First-principles data

compound & space group & theory & formation energy [eV per atom] \\
\hline
La3Ga & No. 139 & DFT-r2SCAN & -0.3 \\
W3NbC4 & No. 187 & DFT-PBEsol & -0.2 \\
CaSn2Te3 & No. 71 & PET-OMat-S (machine-learned potential) & -0.7 \\
Pt5Al & No. 65 & GAM & -0.4 \\
Rb2CdZnF6 & No. 225 & DFT-r2SCAN & -2.8 \\
HfRhPtGa & No. 119 & PET-OMat-S (machine-learned potential) & -0.9 \\
BaLa2HfO6 & No. 146 & r2SCAN+D3(BJ) & -3.6 \\
Nb3GaC2 & P63/mmc & SOGGA11 & -0.8 \\